First-principles data

| Crystal | Symmetry | Functional | Result |
|---|---|---|---|
| BaSiB₂O₆ | P2₁/c | DFT (r2SCAN) | ΔHf -2.93 eV per atom |
| Gd₁₂Ru₂Cu₃Ag₂ | Imm2 | DFT (r2SCAN) | mass density 8.38 g/cm^3; energy relative to competing phases 67 meV atom⁻¹; E_coh 4.27 eV per atom; total DOS at the Fermi energy 0.72 per eV per atom |